Calculated properties

- shorted capacitor of tetragonal (P42/nmc) Hf0.5Zr0.5O2 (100) between O-ended RuO2(100) electrodes, 8 cation planes thick, ordered alloy, clamped to the polar phase's lattice, pseudocubic indices, fourfold axis in the plane along the polar phase's long axis, rutile RuO2 strained to fit the film, abrupt single-domain model, planes counted from an interface, mean of both sides: r2SCAN+rVV10 (remark: not checked against measurements; an electrode reconstructed) average Bader charge of the cations in cation plane 1 2.65 e, average Bader charge of the cations in cation plane 2 2.67 e, average Bader charge of the cations in cation plane 3 2.67 e, average Bader charge of the cations in cation plane 4 2.67 e
- short-circuited TiN(111)/Hf0.5Zr0.5O2(001)/TiN(111) capacitor with a polar Pca2_1 film and Ti-terminated electrodes, 8 cation planes thick, ordered alloy, rock-salt TiN strained to fit the film, abrupt single-domain model, polarization counted from cubic fluorite, polarized from bottom to top, with one added O atom between cation planes 4 and 5 from the bottom, one per 79 Å², neutral cell, planes counted from the interface that the polarization points away from: r2SCAN+rVV10 (remark: not checked against measurements; the added atom left the layer that it was put in; the film became distorted at an interface) average Bader charge of the cations in cation plane 1 2.19 e, average Bader charge of the cations in cation plane 2 2.67 e, average Bader charge of the cations in cation plane 3 2.67 e, average Bader charge of the cations in cation plane 4 2.67 e, average Bader charge of the cations in cation plane 5 2.67 e, average Bader charge of the cations in cation plane 6 2.66 e
- a shorted capacitor of polar (Pca21) ZrO2 (001) between Mo(110) electrodes, 8 cation planes thick, bcc Mo strained to fit the film, abrupt single-domain model, polarization counted from cubic fluorite, with 1/2 O removed and 1/2 F added for each outermost cation at its top interface, polarized away from the top interface, planes counted from the interface that the polarization points away from: r2SCAN+rVV10 (remark: not checked against measurements) average Bader charge of the cations in cation plane 1 2.44 e, average Bader charge of the cations in cation plane 2 2.68 e, average Bader charge of the cations in cation plane 3 2.68 e, average Bader charge of the cations in cation plane 4 2.68 e, average Bader charge of the cations in cation plane 5 2.68 e, average Bader charge of the cations in cation plane 6 2.68 e
- slab of Pca2_1 ZrO2(001) in contact on both sides with the Si face of short-circuited WSi2(001) electrodes, 8 cation planes thick, tetragonal WSi2 strained to fit the film, abrupt single-domain model, polarization counted from cubic fluorite, polarized from bottom to top, with one O moved from the film's outermost layer into the electrode at the top interface, one per 53 Å², neutral cell, planes counted from the interface that the polarization points away from: r2SCAN+rVV10 (remark: not checked against measurements) average Bader charge of the cations in cation plane 1 2.55 e, average Bader charge of the cations in cation plane 2 2.68 e, average Bader charge of the cations in cation plane 3 2.68 e, average Bader charge of the cations in cation plane 4 2.68 e, average Bader charge of the cations in cation plane 5 2.68 e, average Bader charge of the cations in cation plane 6 2.68 e
- ferroelectric Pca2_1 HfO2(001) film sandwiched between Ir(110) electrodes under short-circuit conditions, 8 cation planes thick, fcc Ir strained to fit the film, abrupt single-domain model, polarization counted from cubic fluorite, polarized from bottom to top, with one O moved from the film's outermost layer into the electrode at the bottom interface, one per 79 Å², neutral cell, planes counted from the interface that the polarization points away from: r2SCAN+rVV10 (remark: not checked against measurements) average Bader charge of the cations in cation plane 1 2.55 e, average Bader charge of the cations in cation plane 2 2.65 e, average Bader charge of the cations in cation plane 3 2.65 e, average Bader charge of the cations in cation plane 4 2.65 e, average Bader charge of the cations in cation plane 5 2.66 e, average Bader charge of the cations in cation plane 6 2.66 e
- tetragonal P4mm PbTiO3(001) ferroelectric capacitor with Al(001) electrodes under short-circuit boundary conditions, 16 cation planes thick, ending in TiO2 below and PbO above, fcc Al strained to fit the film, abrupt single-domain model, polarized away from the top interface, planes counted from the interface that the polarization points away from: r2SCAN+rVV10 (remark: not checked against measurements; an electrode reconstructed) average Bader charge of the cations in cation plane 1 1.27 e, average Bader charge of the cations in cation plane 2 2.29 e, average Bader charge of the cations in cation plane 3 1.43 e, average Bader charge of the cations in cation plane 4 2.30 e, average Bader charge of the cations in cation plane 5 1.43 e, average Bader charge of the cations in cation plane 6 2.30 e
- a shorted capacitor of wurtzite AlN (0001) between Ti-ended TiN(111) electrodes, 8 cation planes thick, rock-salt TiN strained to fit the film, abrupt single-domain model, with 2/3 N added for each outermost cation at its top interface, polarized toward the top interface, planes counted from the interface that the polarization points away from: r2SCAN+rVV10 (remark: not checked against measurements) average Bader charge of the cations in cation plane 1 2.39 e, average Bader charge of the cations in cation plane 2 2.40 e, average Bader charge of the cations in cation plane 3 2.40 e, average Bader charge of the cations in cation plane 4 2.40 e, average Bader charge of the cations in cation plane 5 2.40 e, average Bader charge of the cations in cation plane 6 2.40 e